Computed values

With HSE06, we obtain for BaFe2O2S2 (C2/m, No. 12) a calculated band gap of 3.01 eV.
Calculations on ordered Cs0.5Rb1.5S (P2_1/m, No. 11) with HSE06 yield a calculated band gap of 3.22 eV.
Calculations on CdAlGeN3 (Cc, No. 9) with an optimally tuned hybrid with spin-orbit coupling yield a calculated band gap of 3.30 eV.
With HSE06, we obtain for Cs2RbHgF5 (Pmm2) a calculated band gap of 3.64 eV.
Calculations on CuMgMn3Ti3O12 (P1, No. 1) with r²SCAN yield a calculated band gap of 0.37 eV.
Calculations on CsZn4P3 (P4/mmm, No. 123) with r2SCAN+rVV10 yield a calculated band gap of 0.38 eV.
With HSE06, we obtain for AgTaS3 (Pmn2_1, No. 31) a calculated band gap of 0.49 eV.
Calculations on V2H (divanadium hydride) (P-3m1, No. 164) with r²SCAN yield a calculated band gap of 0.00 eV. Measurements on VH0.5 (alloy) find a band gap of 0 eV (a metal, no gap).
With HSE06, we obtain for SrInC6Se2 (P3, No. 143) a calculated band gap of 0.00 eV.
Calculations on CuFe(CN)2 (R3m) with r²SCAN yield a calculated band gap of 0.00 eV.
Calculations on PbFe2O4 (Ama2, No. 40) with r2SCAN+U yield a calculated band gap of 3.04 eV.
With an optimally tuned hybrid, we obtain for NaLiSi3O7 (C2221) a calculated band gap of 8.60 eV.